Calculated properties

compound; space group; system; functional; remark; result
Si on an outer site of N in free-standing monolayer MoSi2N4; -; -; hybrid DFT (HSE06); such sites, shapes and spins missed their lab check; net spin moment (charge -1) 0.0 μB
aqueous [Ta(CH3O3S)(OH)4(H2O)]; -; "distorted octahedral, singlet, ligand bound by 1 sulfuryl O; ligand, in any protonation state: methanesulfonate"; B3LYP-D4/C-PCM with no outer waters; -; highest harmonic wavenumber 3822 cm-1
neutral N atom interacting with a neutral Hg atom in vacuum; -; head-on approach along the lowest potential curve found, at the stated c.m. energy; scalar-relativistic Hartree-Fock; not checked against measurements; "distance of closest approach (at 1 eV) 2.200 Å; distance of closest approach (at 3 eV) 1.777 Å; distance of closest approach (at 10 eV) 1.460 Å; distance of closest approach (at 30 eV) 1.178 Å; distance of closest approach (at 100 eV) 0.906 Å; distance of closest approach (at 300 eV) 0.688 Å"
gas-phase EI fragmentation pathway MoHF5 + e⁻ → MoHF4 + F⁺ + 2e⁻; -; -; r2SCAN-D4//ωB97X-D3(BJ); not checked against measurements; thermochemical threshold energy at 0 K 21.33 eV
Si3N4-covered Si(111); -; "N atom (bonded to 2 Si at 1.65 to 1.67 Å with an angle of 120°; 0.0 Å from the defect's centre; 0.8 Å into the amorphous Si3N4 from the interface) at an N dangling bond (backed by two Si) (charge -1; 0.8 Å into the amorphous Si3N4 from the interface) in a stack"; PBEsol ΔSCF on HSE06 geometries; "atoms' shifts narrowly missed their lab check; one small model of the interface"; "core-level N 1s binding-energy shift (relative to the same atom without the defect) -2.57 eV; initial-state part of the N 1s shift (relative to the same atom without the defect) -1.91 eV; final-state (screening) part of the N 1s shift (relative to the same atom without the defect) -0.66 eV"
process Al(Me-amd)(C2H5)2_ad → Al(Me-amd)(C2H5)_ad + C2H5_ad on the Al/Ir-terminated IrAl(110) slab; -; Me-amd: N,N'-dimethylacetamidinate; harmonic transition-state theory on rev-vdW-DF2; this method missed its lab check on barriers; "log10 of the forward rate constant in s⁻¹ (200 °C) 13.0; log10 of the forward rate constant in s⁻¹ (300 °C) 13.1; log10 of the forward rate constant in s⁻¹ (400 °C) 13.1; log10 of the backward rate constant in s⁻¹ (300 °C, per site at unit coverages) 8.4; log10 of the reaction probability per collision from the gas (300 °C) 0.0"
clean AlN (10-10); -; reaction Si (adatom) + Al (top layer) → Si (top layer) + Al (adatom) (an adatom's exchange into the top layer), 1.23 nm² slab cell; transition-state theory on RPBE//r2SCAN+rVV10; not checked against measurements; "log10 of the rate constant of crossing the barrier in s⁻¹ (1100 °C) 6.8; log10 of the rate constant of crossing the barrier in s⁻¹ (1350 °C) 7.7; log10 of the rate constant of crossing the barrier in s⁻¹ (1600 °C) 8.4"
tungsten silicide (WSi2); I4/mmm, #139; Au interstitial defect (Au(i)); PBEsol on r2SCAN geometries; "not checked against measurements; may not be converged with the cell's size"; solution energy (against bulk Au) 6.28 eV
amorphous gallium-zinc oxide (5:1 Ga:Zn); -; "O atom (bonded to 2 Ga and 1 Zn; 3.04 Å from the defect) at interstitial H (charge +1; as a hydroxyl; nearest metals Ga at 2.4 Å, Ga at 2.6 Å, Ga at 2.6 Å, Ga at 2.8 Å and Ga at 3.4 Å)"; DFT (r2SCAN); "not checked against measurements; a learned potential made the glass; includes a lasting rearrangement of the glass; without the cell's charged background, about 0.2 eV higher per unit of positive charge; with the core hole its sign may differ"; "initial-state O 1s binding-energy shift (relative to its element's mean in the defect-free film) 0.14 eV; initial-state O 1s binding-energy shift (relative to the same atom without the defect) 0.19 eV"
PdScSi; Pnma, #62; geometry optimized at the r²SCAN level, axis convention b < a < c; r2SCAN with spin–orbit coupling; -; ballistic conductance per area (across the (111) plane) 0.500 ×10¹⁵ S/m²
amorphous indium-gallium oxide (2:1 In:Ga); -; "H atom (neighbours In at 1.83 Å (which has 4 O), In at 1.98 Å (5 O); nearest O at 2.64 and 2.66 Å) at an O vacancy holding one H (charge +1; as H on metal; the missing O was bonded to 2 In and 1 Ga; nearest metals Ga at 1.9 Å, In at 2.0 Å, In at 2.1 Å, Ga at 3.4 Å and In at 3.6 Å)"; LAK on r2SCAN geometries; "such values missed their lab check, which had only other elements; a learned potential made the glass"; "quadrupole coupling C_Q of ²H 0.075 MHz; field-gradient asymmetry η 0.12"
Si-Si scission by HF2⁻(aq) (Si model cluster: Si(OH)3-SiH2OH); -; 3 extra explicit H2O, [etchant] = 1 M, associative pathway; ωB97M-V/SMD//B3LYP-D4; this method missed its lab check; "gas-phase electronic part of the Gibbs energy barrier at 25 °C -133.3 kJ/mol; continuum solvation part of the Gibbs energy barrier at 25 °C 117.0 kJ/mol; zero-point part of the Gibbs energy barrier at 25 °C 17.5 kJ/mol; thermal enthalpy part of the Gibbs energy barrier at 25 °C -5.5 kJ/mol; entropic (-TΔS) part of the Gibbs energy barrier at 25 °C 65.2 kJ/mol"
clean RuAl(110) slab; -; "N atom (in C6H18N3Si; bonded to 2 C and Si; N-C 1.44 to 1.45 Å, N-Si 1.74 Å) of reacted SiH(NMe2)3 (split into C6H18N3Si (on Ru) and H (on Ru)), adsorbed at an areal density of 1.00/nm²"; r2SCAN ΔSCF on r2SCAN+rVV10 geometries; "its lab check passed, but had no case like this; other products may be lower"; core-level N 1s binding energy (from the Fermi level, calibrated to one measured line) 398.15 eV
gas-phase ion-pair formation e⁻ + Rh(acac)(CO) → Rh(CO)⁺ + acac⁻ + e⁻; -; acac: acetylacetonato; PBE0-D3(BJ)//ωB97X-D3(BJ); not checked against measurements; thermochemical threshold energy at 0 K 8.53 eV
amorphous phase of Al2O3; -; one He atom, most stable location in one simulation box, center-to-nearest-atom distance in undisturbed glass: 2.59 Å, shortest contact: He···O 2.63 Å; r2SCAN on r2SCAN+rVV10 geometries; "not checked against measurements; a learned potential made the glass"; solution energy (from the free gas, negative if bound) 0.11 eV
Cl/Si(100)-(2×1) with Cl-Si-Si-Cl dimers; -; etch step (*Si)2(*SiCl)SiCl + HF(g) → (*Si)2(*SiCl)SiF + HCl(g) (HF replacing Cl), periodic slab with a lateral area of 1.18 nm²; HSE06-D3(BJ)//r2SCAN+rVV10 with a ωB97M-V cluster correction; r2SCAN+rVV10 missed its lab check on barriers; "activation barrier (from the adsorbed state) 1.23 eV; transition-state energy (relative to the separated reactants) 1.11 eV; reverse barrier (from the adsorbed products) 1.39 eV"
Sc-doped monoclinic ZrO2 (P21/c) with Sc on 6.25% of cation sites and charge-compensating vacancies on 1.56% of O sites; -; epitaxial constraint: polar phase (111), biaxial strain 0%, orientation of lowest energy for this phase, 1 SQS, Zr30Sc2O63; DFT (PBEsol); "not checked against measurements; the monoclinic phase is strongly distorted"; energy relative to the polar Pca21 film 33.8 meV per formula unit
molybdenum (Mo); Im-3m, #229; self-supporting film (orientation (111), thickness 1.37 nm), 15 atomic layers thick, [1-21] transport direction, T = 300 K; RPBE on rescaled r2SCAN geometries; not checked against measurements; "ballistic conductance per width (Fermi level shifted by -0.2 eV) 10.7 G₀/nm; ballistic conductance per width (Fermi level shifted by -0.1 eV) 9.67 G₀/nm; ballistic conductance per width (Fermi level shifted by +0.1 eV) 7.80 G₀/nm; ballistic conductance per width (Fermi level shifted by +0.2 eV) 7.65 G₀/nm"
amorphous In-Ga-Zn oxide (In:Ga:Zn = 1:3:2); -; "In atom (neighbours O at 2.10, 2.11, 2.17, 2.17, 2.26 and 2.29 Å; nearest metal Ga at 2.93 Å; 5.03 Å from the defect) at an O vacancy holding one H (charge 0; as H on metal; the missing O was bonded to 1 In, 1 Ga and 1 Zn; nearest metals Zn at 1.8 Å, Ga at 1.8 Å, In at 2.5 Å, Ga at 3.1 Å and Zn at 3.2 Å)"; LAK on r2SCAN geometries; "not checked against measurements; a learned potential made the glass; the isotropic part lacks core polarization; this form is never the stable one in HSE06"; "isotropic ¹¹⁵In hyperfine coupling 92.0 MHz; principal ¹¹⁵In hyperfine value (smallest in size) 89.0 MHz; principal ¹¹⁵In hyperfine value (middle in size) 89.0 MHz; principal ¹¹⁵In hyperfine value (largest in size) 98.0 MHz"
clean Si0.25Ge0.75(001)-2×1; -; band of the Si-H stretch of SiH bonded to two Ge and Si (one mode per cell) at the reacting site after the step GeH4(g) → GeH3* + H* (at the two atoms of one dimer (bare Si and bare Si)), 2.5 nm² cell; DFT (PBEsol); "not checked against measurements; the product may have lower forms; rough, from few k-points"; infrared intensity (per cell, summed over both in-plane directions) 43 km/mol
(B, Y) co-doped layered hexagonal AlN with 16.7% B and 16.7% Y on the cation sites, layers held flat; -; fully relaxed, single Al32B8Y8N48 SQS; r2SCAN+rVV10; the same calculation in HSE06 missed its lab check; calculated band gap (counting any defect levels) 2.39 eV
ionizing electron collision that splits a free SiF molecule to give F + Si⁺ + 2e; -; -; B2GP-PLYP-D3(BJ)//ωB97X-D3(BJ); not checked against measurements; thermochemical threshold energy at 0 K 14.03 eV
the reaction AlH3* + NiCl2* → AlH3Cl* + NiCl* on Al/Ni-terminated NiAl(110); -; -; r2SCAN+rVV10//rev-vdW-DF2; "the same calculation in rev-vdW-DF2 missed its lab check; the saddle has no imaginary mode on a rigid slab; close to its periodic image, so may depend on the cell's size; the saddle is only one stage's, and another may be higher; DFT didn't follow the whole path"; activation barrier from the separately adsorbed reactants 0.11 eV
R-type MoSe2 homobilayer switching from AbA BcB to AbA CaC stacking by interlayer sliding; -; +2% in-plane biaxial strain, sites labeled bottom to top, uppercase for anions and lowercase for cations; r2SCAN+rVV10; not checked against measurements; "lattice constant (fixed at the lone layer's with this strain) 3.368 Å; change in the electrostatic potential step (vacuum above minus below) 109.6 mV; switchable 2D polarization (half the magnitude of the change in the vertical dipole per area) 0.485 pC/m; interlayer binding energy 20.85 meV/Å²; sliding barrier 16.60 meV per unit cell; sliding barrier per area 1.689 meV/Å²"